r2SCAN predicts that NaSrPO4 (space group Pnma) has a shortest P–O bond length of 1.54 angstrom, a shortest Na–O bond length of 2.40 angstrom and a shortest Sr–O bond length of 2.50 angstrom.